Ba2InSbSe5 in P21, substitutional S on the Se site (next to 1 In and 2 Sb), 1 of 20 replaced; DFT (PBEsol); calculated largest energy gap near the Fermi level: 0.780 eV; calculated energy separation between the highest filled and lowest empty states: 0.780 eV; vs experiment: undoped Ba2InSbSe5 (orthorhombic): band gap = 1.92 eV